DFT results

Formula & Space group & System & Functional & Remark & Result \\
\hline
PdZn5(110) surface & Amm2 & film thickness 5.8 Å & DFT-HSE06 & - & calculated band gap E_g 0.00 eV \\
GaAl2P3(10-10) surface & P31m & film thickness 5.8 Å & DFT-HSE06 & - & average nearest-neighbor distance ⟨d_NN⟩ 2.329 angstrom; z_max − z_min of the slab's atomic positions 4.190 angstrom; min. internuclear distance 2.300 angstrom \\
Zr2Si & I4/mmm & - & r²SCAN+SOC & - & electronic DOS in a window of about ±0.2 eV centered on the Fermi energy 0.571 states/eV per atom \\
RbAgO2(100) surface & C2/c & film thickness 16.3 Å & HISS & - & ionization potential 6.96 eV \\
Zr2Fe3Ni & R-3m & Fe_Zr^{×} defect, supercell of 24 atoms & PBEsol+DMFT & not the ground state & largest screened d-shell local moment in the paramagnetic phase 2.150 μ_B; largest instantaneous d-electron local moment 2.505 μ_B \\
MnFe2Co3(010) surface & Cmmm & film thickness 6.0 Å & DFT-HSE06 & - & calculated band gap E_g 0.00 eV \\
MgMnBi2S4Cl2 & C2/m & - & r²SCAN+rVV10 & not the ground state & magnetic moment per atom 0.50 μB per atom \\
LiOsF6(10-10) surface & R-3 & film thickness 4.6 Å & DFT-HSE06 & - & surface energy per unit area 0.15 J/m² \\